First-principles data

At the optB88-vdW level, WRu2Ni2 [Fmm2] shows a near-Fermi-level density of states (DOS, window half-width ≈ 0.4 eV) of 1.291 states/eV per atom.